First-principles data

Calculations on CuBrCl (Imm2) with rev-vdW-DF2 yield an energy of formation of -0.53 eV/atom.

Calculations on Yb₂SO (P4/mmm, No. 123) with PBE (remark: doubtful) yield an energy of formation of -2.26 eV/atom.

Calculations on SnGeO₄ (Cmmm, No. 65) with rigid-ion Morse (force field) yield a lowest optical phonon at the zone centre (negative if imaginary) of 166.4 cm⁻¹.

With mBJ, we obtain for GaAl₂B₃N₆ (P3m1, No. 156) (sheared by +1.5% between the [112̄0] and [11̄00] axes) a hole mass (harmonic mean over directions) of 0.812 m_e.

With PBE, we obtain for NaLiTaNbO₆ (R3, No. 146) (uniaxial strain ε = +2.4% along [0001]) an energy relative to the unstrained cell of 0.281 meV/atom and a uniaxial stress, positive in tension of 0.591 GPa.

Calculations on a 2D sheet of TaWTe₄ with LDA yield a calculated band gap of 0.00 eV.

Calculations on BaCaSn₂O₆ (P4/mmm, No. 123) (constrained to the BaPbSn₂O₆ lattice) with revTPSS yield a calculated smallest direct gap of 1.956 eV.

Calculations on rock-salt TiN (Fm-3m) with r²SCAN yield an elastic constant C44 of 178.1 GPa, a Poisson's ratio (Hill average) of 0.224, a longitudinal speed of sound in a polycrystal of 10.22 km/s, a transverse speed of sound in a polycrystal of 6.094 km/s and an elastic Debye temperature of 947.4 K. Experimentally, it has a C44 of 163 GPa (cubic), a Poisson's ratio of 0.25, a longitudinal speed of sound of 9.4 km/s (Brillouin scattering), a transverse speed of sound of 5.72 km/s (Brillouin scattering) and a Debye temperature of 650 K.

With rSCAN, we obtain for Pb₂TiSnO₆ (I4mm, No. 107) (ε_biax = +1.6% in the (001) plane, all other strains zero) a calculated band gap of 2.80 eV.

With PBEsol, we obtain for full-Heusler VFe₂Si (constrained to the MnFe₂Si lattice) a net moment of 0.19 μB/atom.

Calculations on YIn₇N₈ (Cmmm, No. 65) with PBEsol yield a density of 8.154 g/cm³, a mean distance to the nearest neighbour of 2.310 Å, a lattice constant a of 6.624 Å, a lattice constant b of 9.327 Å, a lattice constant c of 6.623 Å and a mean distance from the In site to its 6 nearest neighbours of 2.333 Å.

Calculations on ReMoO₆ (P2₁/m, No. 11) with PBE yield a volume of 13.8 Å³/atom.

Calculations on Ta2AsP (Imm2) with MACE-MPA-0 (machine-learned potential) yield a lowest optical phonon at the zone centre (negative if imaginary) of 103.2 cm⁻¹.

With PBEsol, we obtain for wurtzite CdSe (P6₃mc, No. 186) a density of 5.671 g/cm³, a mean distance to the nearest neighbour of 2.629 Å, a lattice constant a of 4.296 Å, a lattice constant c of 7.012 Å and a mean distance from the Se site to its 4 nearest neighbours of 2.630 Å. Measurements on it find a density of 5.74 g/cm³ (300 K) and a = 4.299, c = 7.011 Å (wurtzite).

Calculations on Hf₂TiNb₄N₇ (Imm2, No. 44) (sheared by +3.38% between the [100] and [001] axes) with MS2 yield a calculated band gap of 0.00 eV.

Calculations on WMoTe4 (P-6m2) with rev-vdW-DF2 yield an energy of formation of -0.15 eV/atom.

With PBE+D3(BJ), we obtain for Ta₃NbS₈ (Pmm2, No. 25) (+1% equibiaxial strain in (010)) a longest distance from Ta to its first shell of neighbours of 2.483 Å and a strain normal to the (010) plane of -0.396 %.

With r²SCAN, we obtain for SnSi₄Ge₅ (I4̄, No. 82) (uniaxial strain ε = +0.5% along [001]) a hole mass (harmonic mean over directions) of 0.138 m_e, an energy relative to the unstrained cell of 0.164 meV/atom and a uniaxial stress, positive in tension of 0.549 GPa.

With r2SCAN+D3(BJ), we obtain for cubic La2O3 (Ia-3) (+2.4% biaxial strain in the (111) plane) an energy relative to the unstrained cell of 12.04 meV/atom and a mean in-plane stress, positive in tension of 4.282 GPa.

With PBE, we obtain for InAl₅N₃P₃ (P3m1, No. 156) an energy of formation of -0.49 eV/atom.

With PBEsol, we obtain for a sheet of GeBi2Te4 (+1% biaxial strain in its plane) (remark: without LO-TO splitting) a top optical phonon of 176 cm-1.

With LDA, we obtain for cubic perovskite NaTaO₃ (sheared by +3% between the [110] and [001] axes) a calculated smallest direct gap of 2.847 eV. As measured, unstrained NaTaO3 (perovskite, Pnma) has a band gap of 4.0 eV (powder, solid-state synthesis at 850 °C).

With PBE, we obtain for MgAu₂Al (P6₃/mmc, No. 194) (uniaxial strain ε = -3% along [0001]) a lattice constant a of 4.441 Å, a lattice constant c of 8.454 Å, a density of 10.24 g/cm³, a mean distance to the nearest neighbour of 2.707 Å, a shortest distance from Au to its first shell of neighbours of 2.664 Å and a longest distance from Au to its first shell of neighbours of 2.943 Å.

Calculations on Au₃Sb₄Sn₂ (P3̄m1, No. 164) with PBE yield a density of states within about 0.2 eV of the Fermi level of 0.388 states/eV per atom.